DFT results

According to WC, Fe_Ga (site 1 of 2) in orthorhombic InGa₂AlAs₄ in Pmm2 (on 1 of 8 sublattice sites) (remark: doubtful: it includes the strain energy of another functional's geometry) has a substitution energy of 2.0 eV.

According to r²SCAN, monoclinic Ca₄Ir₄Ru₃Au in P2/m (remark: doubtful: the cell and its end members may not have kept one structure) has an energy of mixing from CaIrAu and CaIrRu in the Imma structure of -15.87 meV/atom.

According to HSE, trigonal RhNi₂Te₆(101̄0) surface in P3̄1m (film 5.8 angstroms in thickness) has a work function of 5.3 eV.

At the HSEsol level, monoclinic Sc₆P₃As₂Sb in C2/m shows a density of states within about 0.4 eV of the Fermi level of 0.106 states/eV per atom.

At the GGA-PBEsol level, Pd2AsSe in P21/c shows a bulk modulus of 110 GPa.

According to r²SCAN, neutral V_I (site 2 of 2) in monoclinic LaBrI₂ in P2₁/m (supercell of 32 atoms) has a net spin moment of the cell of 1 μB and a largest spin moment on one atom of 0.206 μB.

According to WC, hexagonal CuIn(101̄0) surface in P6/mmm (film 6.1 angstroms in thickness) has a work function of 3.9 eV.

According to GGA-PBEsol, the (10-10) surface of Hf4CN3 in P-3m1 (8.2 Å film) has a surface energy of 2.6 J/m².

At the GGA-PBEsol level, orthorhombic K₂PdH₃Cl in Amm2 shows a volume of 18 Å³ per atom.

According to r²SCAN+rVV10, Pb_In (site 4 of 6) in monoclinic In₆AlSb₇ in Cm (on 1 of 18 sublattice sites) (remark: doubtful) has a net spin moment of the cell of 0.257 μB and a largest spin moment on one atom of 0.028 μB.

At the GGA-PBEsol level, tetragonal ScMnS₂ in P4/mmm shows a Poisson's ratio (Hill average) of 0.267, a longitudinal speed of sound in a polycrystal of 5.923 km/s, a transverse speed of sound in a polycrystal of 3.340 km/s and an elastic Debye temperature of 433.6 K.

According to MACE-MPA-0 (machine-learned potential), In_Al (site 1 of 6) in trigonal RhCu₃Al₆ in P3m1 (on 1 of 18 sublattice sites) has a substitution energy of 0.7 eV.

According to DFT-LDA, Si_Al (site 1 of 3) in tetragonal CuAl₅ in P4/mmm (on 1 of 20 sublattice sites) (remark: doubtful: it includes the strain energy of another functional's geometry) has a substitution energy of 0.4 eV.

At the r²SCAN level, monoclinic Mg₆SSe₅(010) surface in C2/m (film 17.2 angstroms in thickness) shows a surface energy of 0.8 J/m².

At the r²SCAN level, Re_Pt in hexagonal Pt₂Si₃ in P6₃/mmc (25% Re-doped) shows a lattice constant a of 3.838 Å, a lattice constant c of 12.35 Å, a mean distance from the doped site to its 8 nearest neighbours of 2.532 Å and a change in volume per atom of -0.907 %.

According to HSE, a (101̄0) thin film of ScPd₂Sn (film thickness ~12 Å, plane indexed on the ordered lattice) has a calculated band gap of 0.0 eV.

At the GGA-PBEsol level, tetragonal Fr₄TlBr₅ in I4 shows a bulk modulus of 12 GPa.

According to HSE, Hf_Zr in cubic YZr₃N₄ in Pm3̄m (on 1 of 12 sublattice sites) has a density of states within about 0.4 eV of the Fermi level of 0.236 states/eV per atom.

At the HSE level, monoclinic Ag₂HfS₂Te in C2/m shows an energy of formation of -0.8 eV per atom.

At the r²SCAN+D3(BJ)-ATM level, trigonal CsPdO₆I(112̄0) surface in P312 (film 7.7 angstroms in thickness) shows an ionization potential of 6.2 eV.

According to DFT-LDA, the (11-20) surface of TaNbW4 in P-3m1 (9.0 Å film) has a density of states within about 0.2 eV of the Fermi level of 0.727 states/eV per atom.

At the SevenNet-l3i5 (machine-learned potential) level, rhombohedral HfTa₂MoC₃(112̄0) surface in R3m (film 4.7 angstroms in thickness) shows a surface energy of 2.6 J/m².

At the GGA-PBEsol level, hexagonal TiNiSi(101̄0) surface in P6̄2m (film 15.7 angstroms in thickness) shows a density of states within about 0.2 eV of the Fermi level of 0.781 states/eV per atom.

At the HSE level, tetragonal Cs₃PtO₄(100) surface in I4/mmm (film 13.5 angstroms in thickness) shows a calculated band gap of 0.0 eV.

According to GGA-PBEsol, Mo substituting for Ti in Mg2TiGa in P4/mmm (1 in 8) has a density of states within about 0.4 eV of the Fermi level of 0.535 states/eV per atom.

According to r²SCAN+D3(BJ)-ATM, Te_As in rhombohedral Fr₃Cu₃As₂ in R3̄m (on 1 of 8 sublattice sites) has a calculated widest gap near the Fermi level of 1.236 eV and a calculated gap between filled and empty levels of 0.000 eV.

According to GGA-PBEsol, orthorhombic Gd₂ZrO₅(001) surface in Cmcm (film 5.4 angstroms in thickness) has a surface energy of 1.3 J/m².

At the GGA-PBEsol level, orthorhombic Cu₃GeO₄(010) surface in Pmn2₁ (film 10.9 angstroms in thickness) shows a spin polarisation near the Fermi level of -57.64 % and a largest spin moment on one atom of 0.321 μB.

According to GGA-PBEsol, trigonal Co₂AlSi₂(101̄0) surface in P3̄m1 (film 13.5 angstroms in thickness) has a work function of 4.8 eV.

According to AM05, Ga substituting for Sn in Mg2Sn2GeO8 in C2/m (1 in 4) has a net spin moment of the cell of 0.999 μB and a largest spin moment on one atom of 0.391 μB.

According to HSE, trigonal Hf₄Bi₂AsP in P3̄m1 has a density of states within about 0.4 eV of the Fermi level of 0.228 states/eV per atom.

At the r²SCAN-L level, cubic HfCo₄Ag in F4̄3m shows a density of states within about 0.4 eV of the Fermi level of 1.068 states/eV per atom, a spin polarisation near the Fermi level of -62.06 % and a largest spin moment on one atom of 1.429 μB.